Simulation summary

CaPt5 (P6/mmm, #191)
functional: TASK
remark: not checked against measurements
specific Sharvin conductance, (0001) plane: 0.716 ×10¹⁵ S/m²
specific Sharvin conductance, (10-10) plane: 0.498 ×10¹⁵ S/m²
specific Sharvin conductance, (11-20) plane: 0.509 ×10¹⁵ S/m²
specific Sharvin conductance, (10-11) plane: 0.696 ×10¹⁵ S/m²
orientation-averaged ballistic conductance per unit area: 0.629 ×10¹⁵ S/m²